Computed values

crystal & system & method & remark & thermochemical threshold energy at 0 K [eV] \\
\hline
dissociative electron attachment to gas-phase Hf(SiH3)4 forming SiH3⁻ and Hf(SiH3)3 & - & ωB97M-V//ωB97X-D3(BJ) & not checked against measurements & 1.16 \\
gas-phase dissociative ionization e⁻ + SnMe2(OMe)2 → SnMe2(OMe)⁺ + OCH3 + 2 e⁻ & - & r²SCAN-D4//ωB97X-D3(BJ) & not checked against measurements & 9.77 \\
gas-phase ion-pair formation e⁻ + VMe3 → VMe2⁺ (rearranged) + CH3⁻ + e⁻ & - & r²SCAN-D4//ωB97X-D3(BJ) & not checked against measurements & 9.06 \\
the gas-phase ion-pair formation e⁻ + BiCl2 → BiCl⁺ + Cl⁻ + e⁻ & - & PBE0-D3(BJ)//ωB97X-D3(BJ) & not checked against measurements & 7.48 \\
the gas-phase dissociative electron attachment e⁻ + RuO2I → RuO2 + I⁻ & - & ωB97M-V//ωB97X-D3(BJ) & not checked against measurements; unsure, as CCSD(T) disagrees & -1.04 \\
gas-phase NO2⁺ production via e⁻ + HNO3 → NO2⁺ + OH + 2e⁻ & parent molecule: nitric acid & CCSD(T)//ωB97X-D3(BJ) & - & 11.56 \\
electron-impact fragmentation of NbF5(NH3) gas into the cation NbF4(NH3)⁺ and the atomic anion F⁻ & - & PBE0-D3(BJ)//ωB97X-D3(BJ) & not checked against measurements & 9.22 \\
the gas-phase dissociative electron attachment e⁻ + Pt(CO)2(PH3) → Pt(CO)2⁻ + PH3 & - & r²SCAN-D4//ωB97X-D3(BJ) & not checked against measurements & -0.15 \\